When AlTaN$_2$ (space group P6$_3$mc, No. 186) is calculated with r2SCAN, the density is 9.25 g/cm³, the energy above competing phases is 276 meV/atom and the cohesive energy is 6.50 eV/atom.
We ran G0W0 from r2SCAN (with r2SCAN's spin-orbit coupling added) on TlAl$_3$(BO$_3$)$_4$ (space group R32, No. 155) and found that its calculated least direct gap by G0W0 with spin-orbit coupling is 4.44 eV and its calculated excess of the least direct gap over the band gap by G0W0 with spin-orbit coupling is 0.13 eV.